Crystal  Symmetry  Case  Functional  Remark  Result
Co8Ga  I4/mmm  -  SOGGA  -  density of states within about 0.2 eV of the Fermi level 1.017 states/eV per atom; spin polarisation near the Fermi level -59.79 %; largest spin moment on one atom 1.481 μB
Ta3Mo  I4/mmm  neutral point defect Ta_Mo, 32 atoms/cell  TM  -  density of states within about 0.4 eV of the Fermi level 1.110 states/eV per atom
V6AlGe  Pm-3  -  HISS  -  density of states within about 0.4 eV of the Fermi level 0.678 states/eV per atom; spin polarisation near the Fermi level -47.81 %; largest spin moment on one atom 0.363 μB
AsNO  Cc  -  DFT-r2SCAN  -  mean electron effective mass 0.51 electron masses
GaAl7Sb2As6  Pmm2  -  DFT-HSE06  -  volume 24.4 Å³ per atom
Cs2LiFeCl6  -  (110) film, about 14 Å thick, with bromine in place of the outermost chlorine  DFT (LDA)  -  net magnetic moment 0.48 μB per atom
YZr5Zn6  Immm  neutral Zr vacancy (site 1 of 3), 24-atom cell  DFT-PBEsol  -  density of states within about 0.4 eV of the Fermi level 0.846 states/eV per atom
Al5NAs4  Cm  (010) surface, 5.8 Å film  DFT-HSE06  -  mean distance to the nearest neighbour 2.199 Å; distance between the film's outermost nuclei 4.500 Å; shortest distance between two atoms 1.809 Å
Ti3In  Pm-3m  point defect Au_In, 1 out of 8  BLYP  -  density of states within about 0.4 eV of the Fermi level 1.460 states/eV per atom
Ca2Rh4InGa3  C222  point defect La_Ca, 1 out of 6  mBEEF  doubtful: it includes the strain energy of another functional's geometry  substitution energy -0.72 eV
ordered SrAl0.5In0.5  Cm  -  DFT (LDA)  -  density of states within about 0.4 eV of the Fermi level 0.712 states/eV per atom
CrCo4  I4/m  -  DFT-PBEsol  doubtful  density of states within about 0.2 eV of the Fermi level 1.446 states/eV per atom; spin polarisation near the Fermi level -22.99 %; largest spin moment on one atom 1.067 μB